{"compound": "pyridine adsorbed on GaAs(100)-(2×2), ending in As-S pairs", "system": "coverage 0.78 per nm², intact", "method": "r²SCAN+rVV10", "shortest interfacial N-As bond, adsorbate N to substrate As [Å]": 2.23}